Calculated properties

Formula  Space group  Case  Functional  Remark  Result
tetragonal YCoIrGe$_{2}$  I$\bar{4}$m2, no. 119  -  DFT (r2SCAN)  without LO-TO splitting  highest phonon wavenumber at q = 0 (without LO–TO splitting) 282 1/cm
orthorhombic PtPd$_{3}$  Cmmm, no. 65  -  DFT (r2SCAN)  without LO-TO splitting  highest phonon wavenumber at q = 0 (without LO–TO splitting) 228 1/cm
tetragonal Cs$_{2}$MoOF$_{5}$  I4mm, no. 107  -2.4% biaxial strain parallel to (001)  PBEsol0  -  magnetization M 0.11 μB per atom
monoclinic Sr$_{2}$Ca$_{2}$Cd$_{2}$P$_{2}$BiSb  Cm, no. 8  -  optB88-vdW  -  V/N 29.4 Å³/atom
GaAl2N3  P4/nmm  -  DFT-PBEsol  -  V/N 8.7 Å³/atom
tetragonal NbHfCN  I$\bar{4}$m2, no. 119  -  hybrid DFT (HSE06)  -  heat of formation -1.19 eV atom⁻¹
monoclinic Zn$_{2}$SnGeN$_{4}$  Pc, no. 7  -  DFT (r2SCAN)  -  V/N 12.4 Å³/atom
LaYMo2N6  Pm  -2.4% uniaxial strain along [001]  DFT-PBEsol  doubtful  static relative permittivity 26.9